short-circuited Ru(0001)/Pca2_1-HfO2(111)/Ru(0001) heterostructure, 6 cation planes thick, hcp Ru strained to fit the film, abrupt single-domain model, polarization counted from cubic fluorite, with 1/2 O added and 1/2 H added for each outermost cation at its top interface, polarized away from the top interface by RPBE on r2SCAN+rVV10 geometries (remark: not checked against measurements; includes any change in the interface's reconstruction) => energy change from the stoichiometric interface relative to O2 and H2 at 0 K, uncorrected -2.14 eV per OH added